First-principles data

r2SCAN+rVV10 run on amorphous Ta3N5, reaction Ta-N + HBr → Ta-Br + H-N of one molecule with one Ta-N bond, at one 1.94 Å bond picked for a low product, with the attacked Ta bonded to 5 N, and the leaving N to 3 Ta at angles of 100° and 102° to the bond (remark: a learned potential made the glass; other bonds change too; the molecule falls apart with no barrier; the attacked bond doesn't fully break) finished: change in zero-point energy on reaction (from the free molecule and the empty glass) = 0.16 eV
HSE06 run on baddeleyite-type HfO2, zirconium replacing hafnium adjacent to niobium replacing hafnium, charge -1, spin 1, about C1 symmetry, nucleus: O with 1 Zr at 1.99 Å, 1 Hf at 2.07 Å and 1 Nb at 2.12 Å, 2.12 Å from the atom with the most spin finished: atomic p spin population ρp (PAW sphere) = 0.008 electrons
PBEsol on rescaled r2SCAN geometries run on CoSi in P213, free-standing 0.76 nm thick (111) film, 12 atomic layers, unlike faces with the top one Co-terminated and cut 0.71 Å above the next Si layer, with 3 F atoms/nm² adsorbed in an ordered layer on the top face (remark: functionals differ widely on its moments) finished: max. site magnetic moment = 0.40 μ_B, min. on-site moment μ_min (negative if antiparallel to μ_max) = -0.09 μ_B, signed sum of atomic magnetic moments in the 25-atom cell = 0.69 μ_B
r2SCAN run on HfZrO4 in Pc, La on Hf's site next to La on Zr's site, polar orthorhombic phase, Hf and Zr in alternate (001) planes, charge 0 (remark: such values missed their lab check, which had only other elements; the frozen core may make Hf's shifts 10 to 20% too large) finished: initial-state Hf 4f core-level binding energy shift relative to the pristine crystal for an atom 3.1 Å from the defect center = -0.30 eV
PBEsol run on lone Sb ad-atom on Mo(100) (remark: not checked against measurements) finished: adsorption energy relative to the free atom (negative = bound) = -5.720 eV
harmonic transition-state theory on optB88-vdW//rev-vdW-DF2 run on the reaction Ru(chd)(CO)2* → Ru(chd)(CO)* + CO* on Al/Ru-terminated RuAl(110), chd: 1,3-cyclohexadiene (remark: the same calculation in rev-vdW-DF2 missed its lab check on barriers; no saddle was found on the path) finished: log10 of the forward rate coefficient in s⁻¹ at 200 °C = 11.6, log10 of the forward rate coefficient in s⁻¹ at 300 °C = 12.0, log10 of the forward rate coefficient in s⁻¹ at 400 °C = 12.3, log10 of the reverse reaction rate per site in s⁻¹ at unit coverages and 300 °C = 10.1
ωB97M-V/SMD//B3LYP-D4 run on the aqueous cleavage of the Si-O bond of SiF3-OSiF3 (a cluster model of SiO2) by water (helped by H3PO4), 3 further explicit waters, etchant at 1 mol/L, associative path (remark: this method missed its lab check) finished: ΔGRC relative to isolated reactants (T = 25 °C) = 24.7 kJ mol⁻¹, free energy of the Si–O bond-forming transition state TS1 relative to the isolated reactants at 25 °C = 29.9 kJ mol⁻¹, Gibbs free energy of the first intermediate (adduct) relative to the separated reactants at 25 °C = 2.7 kJ mol⁻¹, ΔG(separated reactants → adduct Int2) at 25 °C = 1.4 kJ mol⁻¹, Gibbs free energy change from the isolated reactants to the third transition state (coupled Si-O cleavage and H transfer) at 25 °C = 17.9 kJ mol⁻¹, ΔGPC relative to isolated reactants (T = 25 °C) = 11.9 kJ mol⁻¹
r2SCAN+rVV10 on rev-vdW-DF2 geometries run on unmodified palladium (111), ordered monolayer of the phosphonic acid C10H6F17O3P (R-PO(OH)2 → RPO3H* + ½ H2, R = 1H,1H,2H,2H-perfluorodecyl) (remark: not checked against measurements; r2SCAN+rVV10's magnetism here may be an artefact; a small difference, which magnifies errors; at one density or more, without spin, though the layer may be magnetic) finished: ΔE per added molecule (2.54 → 3.05 molecules/nm², ΔE < 0 favorable) = -2.7 eV
HSE06 run on aluminum nitride (AlN), cobalt replacing aluminum, charge +1, spin 5/2, about C3v symmetry, nucleus: N with 1 Co at 1.90 Å and 3 Al at 1.92 Å, 1.9 Å from the atom with the most spin, mean of 4 alike finished: a_iso(¹⁴N) = 5.98 MHz, ¹⁴N dipolar HFCC A_dip (A∥ = A_iso + 2A_dip) = 1.96 MHz, ¹⁴N nuclear quadrupole coupling constant = 1.23 MHz, η_EFG = 0.01, Voronoi atomic spin population ρ = 0.373 electrons, net s-electron spin within the atom's projector augmented-wave sphere = 0.015 electrons
r2SCAN molecular dynamics run on reconstructed a-InGaZnO4 surface with OH, further modified with 6.9 HF per nm², recoil ejection of GaF2 from the surface, 11.92 eV center-of-mass recoil of GaF2 along the outward normal, with its Ga atom 1.08 Å below the highest atom and 2 Ga-O bonds to the substrate, cell area 1.16 nm², T = 0 K, one trajectory (remark: a learned potential made the glass) finished: backward pull on the GaF2 unit 151.3 fs into the trajectory = 0.21 eV/Å
RPBE on rescaled r2SCAN geometries run on Nb3Al in Pm-3n, free-standing 0.83 nm diameter [100] nanowire, 16 atoms per repeat, as Al4Nb12, 300 K, current along the wire (remark: not checked against measurements; very sensitive to the Fermi level) finished: ballistic conductance = 2.05 G₀, ballistic conductance per unit area = 0.290 ×10¹⁵ S/m², conductance per unit cross section relative to bulk in the ballistic limit = 0.301, conductivity relative to bulk at the same constant relaxation time = 0.216, fraction of the ballistic conductance carried by the more conductive spin channel = 53 %
DD-RSH-CAM run on zircon-type ZrSiO4, phosphorus replacing oxygen (remark: this method missed its lab check on levels) finished: free-to-bound emission linewidth at 300 K (hole capture in charge state -1) = 0.66 eV
r2SCAN+rVV10 run on hydroxylated ZrO2(-111) of the monoclinic phase, with 4.5 bridging OH groups per nm², reaction O-H* + Zr(NEt2)4 → O-Zr(NEt2)3* + HNEt2 (first ligand exchange), simulation box cross-sectional area: 1.33 nm2 (remark: not checked against measurements; includes a rearrangement of the surface) finished: E(pre-reaction complex) − E(surface) − E(gas-phase reactant) = -2.07 eV
r2SCAN-D4//ωB97X-D3(BJ) run on protolysis reaction ZrCl4(g) + CH3C(O)OH(g) → Zr(CH3C(O)O)Cl3(g) + HCl(g) (remark: the same calculation in ωB97M-V missed its lab check on activation energies) finished: activation enthalpy at 298 K relative to the separated reactants on the singlet surface = -7.9 kJ mol⁻¹
r2SCAN with half a core hole run on amorphous In2O3 (a-In2O3), O atom (neighbours In at 2.03 Å (which has 5 O), In at 2.07 Å (6 O), In at 2.17 Å (6 O)), undefected host, quenched structure no. 7, broadening width 1 eV, energies corrected to reproduce the experimental peak in ZnO (remark: not checked against measurements; a learned potential made the glass) finished: maximum cross-section σ_max of the 1st of 3 O K-edge absorption peaks = 1.07 Mb, oxygen K-edge photoabsorption cross section at peak 2 of 3 = 0.92 Mb, O K-edge XANES peak cross-section (peak 3 of 3) = 0.68 Mb
HSE06 on r2SCAN geometries run on amorphous In-Zn oxide (In:Zn = 1:3), O atom (of a hydroxyl; neighbours Zn at 2.02 Å (which has 4 O), Zn at 2.06 Å (4 O), In at 2.20 Å (5 O); H at 0.990 Å; 0.99 Å from the defect) at interstitial H (charge +1; as a hydroxyl; nearest metals Zn at 2.4 Å, Zn at 2.4 Å, Zn at 2.6 Å, Zn at 2.6 Å and In at 2.6 Å) (remark: such values missed their lab check; a learned potential made the glass) finished: NQCC C_Q for ¹⁷O = -4.84 MHz, quadrupolar asymmetry = 0.83
optB88-vdW//rev-vdW-DF2 run on reaction ScCp3* → Sc(cyclo[CCHCHCHCH])Cp2* + H* on Al/Sc-terminated Al3Sc(111) precovered with 6.9 H per nm², slab area 2.03 × 10⁻¹⁴ cm² per cell (remark: the same calculation in rev-vdW-DF2 missed its lab check on clean surfaces' barriers; the surface itself rearranges; the search may have missed a lower arrangement of the layer; only an estimate, as no saddle converged) finished: activation energy from the adsorbed reactant = 0.60 eV, transition-state destabilisation relative to the clean surface, both energies referenced to the gas (positive = less stable) = -0.01 eV
HISS run on extra O atom at an interstitial site near the amorphous HfO2/amorphous SiO2 interface, site in a-SiO2 at 4.0 Å from interface no. 1, bound to 2 O in the +2 state and to 3 Hf in the -2 state (remark: one site in one model; the defect moves or rebonds away from this site; not converged with the cell's size; its depth differs with its charge; the same calculation in HSE06 missed its lab check) finished: ε(0/-2) − E_VBM, a-HfO2 = 2.12 eV
r2SCAN+rVV10 run on non-polar orthorhombic (Pbcn) Hf0.75Zr0.25O2 with La on 6.25% of the cation sites and compensating vacancies on 1.56% of the O sites, stress-free, one quasi-random Hf23Zr7La2O63 cell finished: cell volume per cation = 36.64 Å^3
LAK on r2SCAN geometries run on a-GaZnO (Ga:Zn = 2:1), O atom (bonded to 3 Ga; 3.94 Å from the defect) at interstitial H (charge -1; as a hydroxyl; nearest metals Zn at 2.3 Å, Ga at 2.5 Å, Ga at 3.1 Å, Zn at 3.4 Å and Ga at 3.4 Å) (remark: such values missed their lab check; a learned potential made the glass; metals trap two of the electrons) finished: NQCC C_Q for ¹⁷O = 3.56 MHz
LDA on r2SCAN+rVV10 geometries run on short-circuited Ru(0001)/ZrO2(111)/Ru(0001) capacitor with a polar Pca2_1 film, 6 cation planes thick, hcp Ru strained to fit the film, abrupt single-domain model, polarization counted from cubic fluorite, with 1/2 O added for each outermost cation at its top interface, at the top electrode (remark: the same calculation in r2SCAN+rVV10 missed its lab check; includes any change in the interface's bonding) finished: Φn(P away from electrode) − Φn(P toward electrode) = -0.10 eV
r2SCAN+rVV10 + harmonic transition-state theory on rescaled r2SCAN geometries and vibrations run on vanadium aluminum carbide (V2AlC) in No. 194, Cl_i migration, along the fastest diffusion direction, in the (001) plane (remark: not checked against measurements; one saddle of the network is mostly a move of host atoms, with an assumed prefactor; most of the impurity would be trapped at vacancies, so a measured diffusivity would be lower) finished: log₁₀ D (D in m²/s) at 100 °C = -31.7, log₁₀ D (D in m²/s) at 400 °C = -20.3, log₁₀ D (D in m²/s) at 800 °C = -15.0, Arrhenius activation energy Ea of diffusion at 400 °C = 1.89 eV, log₁₀[D₀/(m² s⁻¹)] at 400 °C = -6.1
HSE06 on r2SCAN geometries run on amorphous In-Ga-Zn-O (In:Ga:Zn = 1:2:1), O atom (bonded to 1 In, 1 Ga and 1 Zn at 1.81 to 2.06 Å), pristine structure from quench run 6 (remark: such values missed their lab check; a learned potential made the glass; the sign means little, as η is near 1) finished: NQCC C_Q for ¹⁷O = -5.17 MHz
r2SCAN run on wurtzite GaN in P63mc, P on N's site next to interstitial F, net spin 1 μB at charge +2 and 0 μB at charge +1, in a metastable form at charge +1 (remark: it has rearranged away from the named sites; one charge is never the lowest (negative U)) finished: generalised configuration coordinate offset ΔQ between the +2 and +1 charge states = 2.95 amu^½ Å, largest atomic displacement between the +2 and +1 charge states = 0.37 Å